First-principles data

ordered Mg0.8Zn0.2Se [R3m, no. 160] by mTASK → direction-averaged hole mass mh (harmonic mean) 0.609 m0
La2WO6 [Pmn21], -2.25% biaxial strain in the (001) plane by optB88-vdW → direction-averaged hole mass mh (harmonic mean) 2.585 m0, elastic strain energy 10.05 meV atom⁻¹, mean in-plane stress σ∥ (positive = tensile) -4.817 GPa
W2PbBa3O6F8 [P1, no. 1], on the lattice of Ba3CaW2O6F8 by mBJ → direction-averaged hole mass mh (harmonic mean) 4.325 m0
InNiF3 [Pm-3m] by PBEsol → direction-averaged hole mass mh (harmonic mean) 1.456 m0, maximum spin magnetic moment on a single atom 1.528 μ_B